Simulation summary

We ran r2SCAN on In2TeO6 [P321] and found that its mass density is 6.76 g/cc, its decomposition energy ΔEd (compound minus competing phases) is -96 meV/atom and its cohesive energy of the solid is 4.26 eV/atom.
When L12 TiNi₃ [Pm3̄m] is calculated with r2SCAN, the mass density is 8.16 g/cc, the decomposition energy ΔEd (compound minus competing phases) is 17 meV/atom, the cohesive energy of the solid is 5.11 eV/atom and the electronic DOS g(EF) is 0.18 per eV per atom.
We ran r2SCAN on cubic TaRe [Pm3̄m] and found that its mass density is 18.84 g/cc, its cohesive energy of the solid is 8.26 eV/atom and its electronic DOS g(EF) is 0.207 per eV per atom.
We ran PBEsol on YTi2Rh2 [I4/mmm] and found that its mass density is 7.79 g/cc, its decomposition energy ΔEd (compound minus competing phases) is 75 meV/atom and its electronic DOS g(EF) is 0.88 per eV per atom.
We ran PBEsol on Th3SnO4 [P4/mmm] and found that its mass density is 10.17 g/cc, its decomposition energy ΔEd (compound minus competing phases) is 25 meV/atom and its electronic DOS g(EF) is 0.10 per eV per atom.
When orthorhombic V₅AlC₂ [Immm] is calculated with r2SCAN, the mass density is 5.55 g/cc, the decomposition energy ΔEd (compound minus competing phases) is 90 meV/atom, the cohesive energy of the solid is 5.71 eV/atom and the electronic DOS g(EF) is 0.47 per eV per atom.
When monoclinic Hf₄Ir₂In₅ [P2/m] is calculated with r2SCAN, the mass density is 12.07 g/cc, the decomposition energy ΔEd (compound minus competing phases) is 29 meV/atom, the cohesive energy of the solid is 5.24 eV/atom and the electronic DOS g(EF) is 0.35 per eV per atom.
When hexagonal Hf₄Ta₂AlC₅ [P6₃/mmc] is calculated with r2SCAN, the mass density is 12.16 g/cc, the decomposition energy ΔEd (compound minus competing phases) is 30 meV/atom, the cohesive energy of the solid is 7.82 eV/atom and the electronic DOS g(EF) is 0.26 per eV per atom.
When trigonal Ti₉Re₇Ni₂ [P3̄1m] is calculated with r2SCAN, the mass density is 11.66 g/cc, the decomposition energy ΔEd (compound minus competing phases) is 27 meV/atom, the cohesive energy of the solid is 6.24 eV/atom and the electronic DOS g(EF) is 0.59 per eV per atom.
When Sc6Ga2C [Fm-3m] is calculated with r2SCAN, the mass density is 4.01 g/cc, the decomposition energy ΔEd (compound minus competing phases) is 33 meV/atom, the cohesive energy of the solid is 4.75 eV/atom and the electronic DOS g(EF) is 0.67 per eV per atom.
We ran r2SCAN+rVV10 on hexagonal Y₃Si₂Te₂ [P6̄m2] and found that its mass density is 5.54 g/cc, its decomposition energy ΔEd (compound minus competing phases) is 32 meV/atom, its cohesive energy of the solid is 5.19 eV/atom and its electronic DOS g(EF) is 0.23 per eV per atom.
We ran PBEsol on orthorhombic CuZn₂GaO₄ [Pmn2₁] and found that its mass density is 5.80 g/cc and its decomposition energy ΔEd (compound minus competing phases) is 104 meV/atom.
We ran r2SCAN on ZnBe3O4 [Pmn21] and found that its mass density is 4.10 g/cc and its cohesive energy of the solid is 5.62 eV/atom.
When D022 TaAl₃ is calculated with r2SCAN, the mass density is 6.95 g/cc, the decomposition energy ΔEd (compound minus competing phases) is -119 meV/atom, the cohesive energy of the solid is 5.05 eV/atom and the electronic DOS g(EF) is 0.16 per eV per atom. In experiments on it, the density is 7.02 g/cm³ (given as specific gravity) and the cohesive energy is 4.79 eV per atom (DO22, derived from heat of formation).
When Zr2W3Al [P63/mmc] is calculated with r2SCAN, the mass density is 11.64 g/cc, the decomposition energy ΔEd (compound minus competing phases) is 66 meV/atom, the cohesive energy of the solid is 6.67 eV/atom and the electronic DOS g(EF) is 0.77 per eV per atom.
When orthorhombic TlGa₃O₆ [Pna2₁] is calculated with r2SCAN+rVV10, the mass density is 7.55 g/cc, the decomposition energy ΔEd (compound minus competing phases) is 32 meV/atom and the cohesive energy of the solid is 4.64 eV/atom.
We ran r2SCAN on YOs4Si2 [P42/mnm] and found that its mass density is 13.83 g/cc, its decomposition energy ΔEd (compound minus competing phases) is 42 meV/atom, its cohesive energy of the solid is 7.08 eV/atom and its electronic DOS g(EF) is 0.56 per eV per atom.
When tetragonal ordered Mg₀.₅Zn₀.₅Te₀.₁₂₅S₀.₈₇₅ [P4̄m2] is calculated with r2SCAN, the mass density is 3.33 g/cc and the cohesive energy of the solid is 3.47 eV/atom.
We ran PBEsol on orthorhombic YB₂C₄ [Cmcm] and found that its mass density is 3.46 g/cc, its decomposition energy ΔEd (compound minus competing phases) is 98 meV/atom and its electronic DOS g(EF) is 0.21 per eV per atom.
We ran r2SCAN on WMoC2 [P-6m2] and found that its mass density is 12.15 g/cc, its decomposition energy ΔEd (compound minus competing phases) is 2 meV/atom, its cohesive energy of the solid is 7.37 eV/atom and its electronic DOS g(EF) is 0.17 per eV per atom.
When rhombohedral Hf₂B₂C [R3̄m] is calculated with r2SCAN, the mass density is 11.85 g/cc, the decomposition energy ΔEd (compound minus competing phases) is 34 meV/atom, the cohesive energy of the solid is 7.59 eV/atom and the electronic DOS g(EF) is 0.09 per eV per atom.
We ran r2SCAN on hexagonal Ti₆Ge₂Si [P6̄2m] and found that its mass density is 5.30 g/cc, its decomposition energy ΔEd (compound minus competing phases) is -18 meV/atom, its cohesive energy of the solid is 5.21 eV/atom and its electronic DOS g(EF) is 0.47 per eV per atom.
We ran PBEsol on C15 HfV2 [Fd-3m] and found that its mass density is 9.91 g/cc, its decomposition energy ΔEd (compound minus competing phases) is 35 meV/atom and its electronic DOS g(EF) is 2.18 per eV per atom. As measured, it has a density of 9.3 g/cm³ (Laves C15).
When orthorhombic ZrTa₂C₂ [Immm] is calculated with r2SCAN, the mass density is 11.36 g/cc, the decomposition energy ΔEd (compound minus competing phases) is 50 meV/atom, the cohesive energy of the solid is 8.14 eV/atom and the electronic DOS g(EF) is 0.29 per eV per atom.
We ran r2SCAN on tetragonal YPa₂C₃ [I4/mmm] and found that its mass density is 9.84 g/cc, its decomposition energy ΔEd (compound minus competing phases) is 36 meV/atom, its cohesive energy of the solid is 7.16 eV/atom and its electronic DOS g(EF) is 0.62 per eV per atom.
When NaCa2IO6 [P21/c] is calculated with r2SCAN, the mass density is 4.27 g/cc, the decomposition energy ΔEd (compound minus competing phases) is -36 meV/atom and the cohesive energy of the solid is 4.34 eV/atom.
When tetragonal Sc₂Bi [P4/nmm] is calculated with r2SCAN+rVV10, the mass density is 6.82 g/cc, the decomposition energy ΔEd (compound minus competing phases) is -28 meV/atom, the cohesive energy of the solid is 4.34 eV/atom and the electronic DOS g(EF) is 0.63 per eV per atom.
We ran r2SCAN on cubic TaReOsAl [F4̄3m] and found that its mass density is 16.12 g/cc, its decomposition energy ΔEd (compound minus competing phases) is 105 meV/atom, its cohesive energy of the solid is 7.25 eV/atom and its electronic DOS g(EF) is 0.57 per eV per atom.
We ran r2SCAN on Th3GeO4 [R-3m] and found that its mass density is 9.65 g/cc, its decomposition energy ΔEd (compound minus competing phases) is 94 meV/atom and its cohesive energy of the solid is 7.41 eV/atom.
When orthorhombic Ti₃W₂B₄ [Immm] is calculated with r2SCAN, the mass density is 9.30 g/cc, the decomposition energy ΔEd (compound minus competing phases) is -2 meV/atom, the cohesive energy of the solid is 6.87 eV/atom and the electronic DOS g(EF) is 0.30 per eV per atom.
When monoclinic Fe₃CoSi₈ [C2/m] is calculated with r2SCAN, the mass density is 5.05 g/cc, the decomposition energy ΔEd (compound minus competing phases) is 40 meV/atom, the cohesive energy of the solid is 4.95 eV/atom and the electronic DOS g(EF) is 0.19 per eV per atom.
We ran PBEsol on trigonal MgHf₂Ti₂Hg₄B₄ [P3̄m1] and found that its mass density is 11.29 g/cc, its decomposition energy ΔEd (compound minus competing phases) is 19 meV/atom and its electronic DOS g(EF) is 0.33 per eV per atom.